Simulation summary

Q: What does ωB97M-V/SMD//B3LYP-D4 with no outer waters give for the water-solvated anion C2H4NO2⁻ (singlet; ligand, in any protonation state: glycinate)?
A: The highest occupied orbital eigenvalue εH is -9.152 eV, the LUMO eigenvalue (state may have diffuse character) is 1.204 eV, the continuum solvation energy is -314.9 kJ mol⁻¹ and the dipole moment μ about the centre of mass is 8.14 D.

Task: estimate the PBE0-D3(BJ) result for the gas-phase reaction BCl2(hfac) → BCl2 + hfac (hfac: hexafluoroacetylacetonato).
Answer: interatomic distance from boron to the oxygen atom of the leaving ligand in the reactant 1.516 Å, Σ(Wiberg-Mayer bond orders) to the leaving ligand 1.42, atoms-in-molecules (AIM) charge on the leaving ligand in the reactant -0.81 e and electronic dissociation energy with fragments kept at their geometries in the reactant 601 kJ mol⁻¹

Task: estimate the r2SCAN+rVV10 result for a gain peak (mostly the antisymmetric N-H stretch of hydrogen-bonded NH2 bonded to Si) in the infrared difference spectrum (after less before, reacting groups only, field normal to the surface, 20 cm-1 line width) of the step N-MoF5* + NH3 → N-MoF4(NH2)* + HF (earlier: MoF6 binds at N-H and loses F as HF; one surface proton had also moved) on NH2/NH-terminated β-Si3N4(0001) (6.0 NH2 nm⁻², 6.0 NH nm⁻²) (cell covering 1.5 square nanometres) (remark: such values missed their lab check in r2SCAN+rVV10; the product may have lower forms).
Answer: band position (harmonic approximation) 3563 1/cm

Q: What does LDA give for monoclinic (P21/c) HfO2 with Al on 6.25% and Ce on 3.12% of cation sites and compensating vacancies on 1.56% of O sites (unstressed, disorder represented by a single Hf29Al2CeO63 quasirandom cell)?
A: The tr(ε^S)/3 (static, relative) is 18.3, the lowest principal static κ at fixed strain is 15.6, the intermediate principal value of the clamped static dielectric tensor is 19.4 and the highest principal static relative permittivity at constant strain is 19.8.

Task: estimate the LAK result for a W(110)/amorphous Al2O3/W(110) MIM structure (the stack's interface 1) (remark: one small model of the interface; the same calculation in HSE06 failed its lab check).
Answer: conduction band offset between the metal Fermi level and the oxide, E_CBM − EF 1.20 eV

Q: What does PBEsol + Landauer transport give for Co at the (10-12)[1-210] symmetric tilt grain boundary in hcp Ru (substituting for Ru, 2.92 solute atoms per nm²) (remark: the same calculation in r2SCAN missed its lab check on pure metals' clean boundaries; what a magnetic solute adds depends strongly on the functional; the functionals differ on the solute's moment; may not be converged; its magnetic state is unsure)?
A: The solute-induced increase in specific grain boundary resistance is -0.045 fΩ m², the area-specific resistance is 0.499 fΩ m², the mean electron reflectivity is 46.3 % and the Landauer conductance per unit area is 0.9281 ×10¹⁵ S/m².

Q: What does ωB97M-V/SMD//B3LYP-D4 give for the first intermediate in the aqueous cleavage of the Si-O bond of Si(OH)2-O in the ring Si(OH)2O(SiH2O)4 (a cluster model of SiO2) by HF2⁻ (3 further explicit waters, etchant at 1 mol/L, associative path; at this point: adduct)?
A: The bond order (Wiberg) of the Si–O linkage to the departing fragment is 0.54, the q_IAO(central Si) is 1.90 e, the q_IAO(leaving O) is -1.00 e and the Wiberg bond index of the newly formed Si–F bond is 0.46.

Task: estimate the HSE06 result for substitutional carbon on the nitrogen site in w-AlN (spin magnetic moments of 2 and 1 μB in charge states +1 and 0, respectively).
Answer: generalised configuration coordinate offset ΔQ between the +1 and 0 charge states 1.33 amu^½ Å and maximum displacement of any atom between the q = +1 and q = 0 geometries 0.15 Å

Q: What does HSE06 on r2SCAN+rVV10 geometries give for a freestanding ZrO2 membrane with (010) faces and 6 cation layers, derived from the polar oIII polymorph (Pca2_1) (polar direction c, strained +3% along both in-plane directions, no surface passivation) (remark: not checked against measurements; it may have no barrier to the lower form; only metastable; the k-mesh can miss a band edge)?
A: The χ (bulk CBM, two-surface average) is 3.26 eV.

Q: What does rev-vdW-DF2 give for an ordered monolayer of the amine C4H11N (R-NH2 → RNH2*, R = butyl) on bare Co(0001) (4.76 molecules per nm², 1 per cell)?
A: The number of gauche dihedrals in the tail chains is 0 per cell, the average number of molecule–surface bonds is 1 per molecule and the distance from the adsorbed molecule's N to the surface Co it is bonded to is 2.13 Å.

Q: What does r2SCAN+rVV10 give for an M-phase (P21/c) Hf0.5Zr0.5O2 (111) film with 5 layers of metal ions and vacuum on both sides (strained -1.5% along both in-plane axes, Hf and Zr on alternating atomic planes, nothing adsorbed) (remark: the same calculation in HSE06 missed its lab check; the k-mesh can miss a band edge)?
A: The ionization energy (IE) from the bulk VBM to the higher of the two faces' vacuum levels is 7.47 eV and the ionization energy from the bulk VBM at the surface with the lower vacuum level is 7.43 eV.

Q: What does B3LYP-D4/C-PCM give for the third transition state in the aqueous cleavage of the Si-Si bond of Si(SiH3)F2-SiH3 (a cluster model of silicon) by water (3 further explicit waters, in pure water, associative path; at this point: 3 H transfers)?
A: The silicon–silicon separation along the bond to the leaving group is 4.130 Å and the magnitude of the imaginary wavenumber is 393 1/cm.

Task: estimate the r²SCAN result for interstitial chlorine diffusion in W (Im-3m) (highest saddle point along the three-dimensional migration path, Cl with 5 W in its first coordination shell) (remark: rough, from a coarse k-mesh).
Answer: defect relaxation volume 19.4 Å3

Q: What does HSE06 on r2SCAN geometries give for an O atom (bonded to 4 In; 3.56 Å from the defect) at an O vacancy (charge 0; the missing O was bonded to 2 In and 1 Ga; nearest metals In at 1.6 Å, In at 1.8 Å, Ga at 2.8 Å, In at 3.2 Å and In at 3.9 Å) in amorphous 4:1:1 indium-gallium-zinc oxide (remark: such values missed their lab check; a learned potential made the glass; includes a lasting rearrangement of the glass)?
A: The ¹⁷O quadrupole coupling C_Q (eQV_zz/h) is -2.71 MHz.

Task: estimate the transition-state theory on ωB97M-V//PBE0-D3(BJ) result for the gas-phase reaction SnH3(iPr) → SnH2 + C3H8 (remark: not checked against measurements).
Answer: log10 of the high-pressure-limit unimolecular rate constant k∞ in s⁻¹ at 200 °C -11.7, log10 of the high-pressure-limit unimolecular rate constant k∞ in s⁻¹ at 300 °C -7.3 and log10 of the high-pressure-limit unimolecular rate constant k∞ in s⁻¹ at 400 °C -4.2

Q: What does PBEsol + non-self-consistent spin-orbit coupling give for Pt (Fm-3m) (remark: not checked against measurements)?
A: The bulk ballistic conductance per unit area along [111] at 300 K is 1.73 ×10¹⁵ S/m².